DFT results

PBEsol predicts that a neutral As-site vacancy (V_As) in Al5As2Sb3 [I-4m2] (30-atom supercell) has a mean radial shift ⟨Δr⟩ of the defect's first neighbours (negative if inward) of -0.352 Å and a largest atomic shift in the host crystal of 0.458 Å.
PBE gives the (110) surface of WAs2 [C2/m] (12.4 Å film) a mean nearest-neighbour distance of 2.553 Å, a geometric slab thickness excluding atomic radii of 11.54 Å and a minimum nearest-neighbour distance of 2.463 Å.